Simulation summary

[r2SCAN+rVV10] cubic BaSnO3 (110) on a cubic CdSe (110) substrate, lattice match 2: work of separation (WoS) = 1.18 J/m2, minimum interfacial distance = 2.41 Å, interface dipole potential step ΔV = -0.696 eV
[r2SCAN+rVV10] P63/mmc SrIn2P2(0001) on P-3m1 Ge2Sb2Te5(0001): work of separation (WoS) = 1.01 J/m2, minimum interfacial distance = 3.28 Å, interface dipole potential step ΔV = -0.0240 eV
[r2SCAN+rVV10] Rh (111) on top of SrO (001) (rock salt type) (remark: this method failed a lab check: a work of adhesion's change between two substrates): interfacial cleavage energy = 1.07 J/m2, adhesion work (no more than twice the surface energy of the metal) = 1.07 J/m2, contact angle = 127 °
[r2SCAN+rVV10] I4/mmm HfH2(101) on P63/mmc Ru(0001), fit 3: work of separation (WoS) = 3.85 J/m2, minimum interfacial distance = 1.83 Å, CPD = -1.30 eV